DFT results

formula	system	method	remark	isotropic ⁷³Ge hyperfine coupling a [MHz]	axial ⁷³Ge hyperfine coupling b (A∥ = a + 2b) [MHz]
diamond-cubic germanium	substitutional Mg impurity (MgGe), at the measured lattice, charge -1, spin 1/2, about Cs symmetry, nucleus: Ge with 4 Ge at 2.42 to 2.45 Å, 2.42 Å from the atom with the most spin	PBEsol on HSE06 geometries	not fully relaxed; probably depends on the cell's size; sensitive to the k-mesh; the isotropic part lacks core polarization	0.63	-0.69